Calculated properties

(30-32) twin boundary in WC-type TaN
functional: GGA-PBEsol
remark: not checked against measurements; a lower structure may exist; the cut leaves faces that lie above the crystal's plain ones
work of separation: 4.69 J/m²

Σ11 (554)/(-1-18)[1-10] asymmetric tilt grain boundary in bcc Ta
functional: RPBE
remark: not checked against measurements; may depend on the cell's size
work of separation: 3.67 J/m²

Σ9 (221)[1-10] symmetric tilt grain boundary in L12 Al3Sc
functional: GGA-PBEsol
remark: not checked against measurements
work of separation: 2.22 J/m²

the Σ25 (430)[001] symmetric tilt grain boundary in rock-salt ZrN
functional: GGA-PBEsol
remark: not checked against measurements; may depend on the cell's size
work of separation: 2.81 J/m²

symmetric [1-210] tilt GB on the (20-23) plane in hcp Zr
functional: r²SCAN
remark: not checked against measurements; r2SCAN puts another bulk phase lower; the work of separation may be too high; may depend on the cell's size
work of separation: 2.98 J/m²

Σ37 (743)[-111] symmetric tilt grain boundary in bcc Nb
functional: r²SCAN
remark: not checked against measurements; may depend on the cell's size
work of separation: 4.23 J/m²

Σ3 [1-10] (22-1)/(001) asymmetrical tilt grain boundary in diamond-structure carbon
functional: HSE
remark: not checked against measurements; a lower structure may exist; may not be converged
work of separation: 7.86 J/m²

Σ19 (116)[1-10] symmetric tilt grain boundary in rock-salt TiN
functional: RPBE
remark: not checked against measurements
work of separation: 1.24 J/m²

Σ85 (760)[001] symmetric tilt grain boundary in fcc Al
functional: r²SCAN
remark: not checked against measurements; may depend on the cell's size
work of separation: 1.92 J/m²

the C54 TiSi2(001) / 3.4 O atoms per nm² / C54 TiSi2(001) junction, listed from the bottom up, close-packed rows parallel, with a the shortest axis and c the longest
functional: GGA-PBEsol
remark: the same calculation in r2SCAN missed its lab check; an idealized interface; the parted faces rebuild
work of separation (at the weakest cut): 2.99 J/m²

Rh (fcc) Σ=3 symmetric tilt GB, GB plane (111), rotation axis [1-10]
functional: r²SCAN
remark: not checked against measurements
work of separation: 4.39 J/m²

Σ21 (541)[-111] symmetric tilt grain boundary in bcc Mo
functional: GGA-PBEsol
remark: not checked against measurements
work of separation: 4.72 J/m²

the CsCl-type NiAl(110) / 6.9 C atoms per nm² / CsCl-type NiAl(110) junction, listed from the bottom up, close-packed rows parallel
functional: r²SCAN
remark: this method missed its lab check; an idealized interface; a lower structure may exist
work of separation (at the weakest cut): 2.63 J/m²

the Σ5 (430)/(100)[001] asymmetric tilt grain boundary in fcc Au
functional: GGA-PBEsol
remark: not checked against measurements
work of separation: 1.88 J/m²

Σ5 (001) twist grain boundary in CsCl-type IrAl
functional: GGA-PBEsol
remark: not checked against measurements; a lower structure may exist
work of separation: 3.76 J/m²

Al-terminated θ-CuAl2(110)/N/Al2-terminated θ-CuAl2(110) junction with 3.3 N atoms/nm², written bottom/top, parallel close-packed rows
functional: r²SCAN
remark: this method missed its lab check; an idealized interface
work of separation (at the weakest cut): 2.39 J/m²